Crystal  Space group  System  Functional  Result  experiment
Bi4TeSeS  R-3m, no. 166  m/n superlattice, m = 2, n = 2  r2SCAN+D3(BJ)  density 8.159 g/cm³; mean distance to the nearest neighbour 2.975 Å; lattice constant a 4.288 Å; lattice constant c 82.38 Å; mean distance from Te to its 3 nearest neighbours 3.039 Å; mean distance from Se to its 3 nearest neighbours 2.886 Å  -
W4Cr  R-3m, no. 166  -  DFT (r2SCAN)  density 17.27 g/cm³; mean distance to the nearest neighbour 2.685 Å; lattice constant a 4.411 Å; lattice constant c 13.48 Å; mean distance from W to its 8 nearest neighbours 2.701 Å  -
Fe2CoNi4W  P4/mmm, no. 123  m/n superlattice, m = 2, n = 2  DFT (PBEsol)  density 11.08 g/cm³; mean distance to the nearest neighbour 2.459 Å; lattice constant a 3.477 Å; lattice constant c 14.60 Å; mean distance from W to its 12 nearest neighbours 2.523 Å; mean distance from Co to its 12 nearest neighbours 2.478 Å  -
ScN  P42/mnm, no. 136  -  hybrid DFT (HSE06)  density 3.301 g/cm³; mean distance to the nearest neighbour 2.092 Å; lattice constant a 5.766 Å; lattice constant c 3.569 Å; mean distance from Sc to its 4 nearest neighbours 2.102 Å  ScN (Fm-3m): density 4.298 g/cm³ (X-ray)